Simulation summary

crystal; space group; system; theory; remark; calculated band-gap energy [eV]
ordered NbW0.5Mo0.5; P4/mmm; -; BEEF-vdW; -; 0.00
Y5AuTe4; I4/m; -; rMS-RPBEl; -; 0.00
In2GeSTe2; I4mm; (110) surface, thickness t = 8.9 Å; HSE06 hybrid DFT; -; 0.00
BaPb2C2O6F2; R-3m; sheet, 2 layers thick; HSE12s; -; 5.03
Ta2WGe3Si3; C2; -; HSE06 hybrid DFT; -; 0.00
Fr2KAlCl6; Fm-3m; (110) surface, thickness t = 11.2 Å; r2SCAN meta-GGA; -; 4.68
Sc2AgGa2; P4/mbm; -; HSE06 hybrid DFT; -; 0.00
Ba3SrV2O8; Amm2; -; vdW-DF; -; 0.00
ordered CdS0.2Te0.8; Imm2; -; WC; -; 0.40
FeCo2; C2/m; -; PBEsol+DMFT; -; 0.00
Ti3WCo2; P4/mmm; (101) surface, thickness t = 11.5 Å; HSE06 hybrid DFT; -; 0.00
Hf2CoNi6; -; (001) film, thickness ≈ 12 Å, indices referred to the ordered cell; HSE06 hybrid DFT; -; 0.00
Li3Ba2TaN4; C2/c; -; MS0; -; 2.84
MnAuO3; P2_1/m; (100) surface, thickness t = 8.9 Å; HISS; not the ground state; 1.18
Y2RhAl4Ge2; I4/mmm; (001) surface, 9.8 Å film; mTASK; -; 0.00
dinickel germanide (Ni2Ge); P-62m; -; DFT (PBEsol); -; 0.00
Y3RhPd2Sn3; P-62m; (10-10) surface, thickness t = 13.0 Å; HSE06 hybrid DFT; -; 0.00
TlNi3O6; C2/m; -; BEEF-vdW; -; 0.00
TiWN; I4_1md; (110) surface, thickness t = 4.5 Å; HSE06 hybrid DFT; -; 0.00
HfTa2Mn3; -; (110) film, t ≈ 9 Å, outermost Mn atoms replaced with Co; HSE06 hybrid DFT; -; 0.00
iron monosilicide (FeSi); -; (110) film, ≈14-Å-thick layer; HISS; -; 0.00
ordered Ba4RhAs0.5P0.5; P-1; -; optPBE-vdW; -; 0.00
ZrAg5; C2/m; -; HISS; -; 0.00
PbSn2S2Se; Cmc2_1; (110) surface, thickness t = 17.0 Å; r2SCAN meta-GGA; doubtful: the cells may differ in a second way, such as a distortion that only some of them made, so their differences needn't come from the stated change; 1.35
BaAgInP2; C2/m; (110) surface, thickness t = 8.1 Å; r2SCAN+D4; -; 1.01
MgIr4; I4/m; (110) surface, 17.2 Å film; DFT-LDA; -; 0.00
TiPt5; -; (100) film, t ≈ 10 Å, outermost Pt atoms replaced with Ir; HISS; -; 0.00
CaTiIr2Ge; I-4m2; (100) surface, thickness t = 8.1 Å; HSE12s; -; 0.00
Ir4Bi4TeS3; R3; -; r2SCAN meta-GGA; -; 0.58
Hf2IrSi2; Immm; (100) surface, thickness t = 5.6 Å; HSE06 hybrid DFT; -; 0.00
PdAl2; Fm-3m; (110) surface, thickness t = 18.7 Å; DFT (PBEsol); -; 0.00
In12C2PN3; P1; -; HSE06 hybrid DFT; -; 0.00